Computed values

LaPt2Cu3 (Cmmm) | DFT (r2SCAN) | average Bader charge of La: 1.68 e | average Bader charge of Pt: -0.88 e | average Bader charge of Cu: 0.03 e
Sc5Al2As (I4/mcm) | DFT (r2SCAN) | average Bader charge of Sc: 1.21 e | average Bader charge of Al: -2.03 e | average Bader charge of As: -2.02 e
Y4Al5Si2 (P2/m) | DFT (r2SCAN) | average Bader charge of Y: 1.51 e | average Bader charge of Al: -0.43 e | average Bader charge of Si: -1.94 e
Ag3Te2Cl (P-1) | r2SCAN+rVV10 | average Bader charge of Ag: 0.28 e | average Bader charge of Te: -0.12 e | average Bader charge of Cl: -0.61 e
In8Sn3Bi2 (C2/m) | DFT (r2SCAN) | average Bader charge of In: 0.13 e | average Bader charge of Sn: -0.11 e | average Bader charge of Bi: -0.35 e
La4AsPS2 (P2/m) | r2SCAN+rVV10 | average Bader charge of La: 1.64 e | average Bader charge of As: -1.75 e | average Bader charge of P: -1.83 e | average Bader charge of S: -1.49 e
Mn2FePd8 (C2/m) | DFT (r2SCAN) | average Bader charge of Mn: 0.90 e | average Bader charge of Fe: 0.85 e | average Bader charge of Pd: -0.33 e
Sc3Ag4Al4 (Immm) | DFT (r2SCAN) | average Bader charge of Sc: 1.49 e | average Bader charge of Ag: -1.38 e | average Bader charge of Al: 0.26 e
La2Ru2Sn (C2/c) | DFT (r2SCAN) | average Bader charge of La: 1.33 e | average Bader charge of Ru: -1.09 e | average Bader charge of Sn: -0.46 e
Y4Ni3Zn (Pmm2) | DFT (r2SCAN) | average Bader charge of Y: 1.48 e | average Bader charge of Ni: -1.54 e | average Bader charge of Zn: -1.28 e
Sc5ZrCo6 (Cmmm) | DFT (r2SCAN) | average Bader charge of Sc: 1.43 e | average Bader charge of Zr: 1.30 e | average Bader charge of Co: -1.41 e
CsICl2 (R-3m) | r2SCAN+rVV10 | average Bader charge of Cs: 0.87 e | average Bader charge of I: 0.30 e | average Bader charge of Cl: -0.59 e